We ran DFT (LDA) on monoclinic Sn₄Ge₃C [Cm] (remark: doubtful: it includes the strain energy of another functional's geometry) and found that its SnGe–SnC mixing energy (C2/m endmembers as reference) is 131.0 meV atom⁻¹.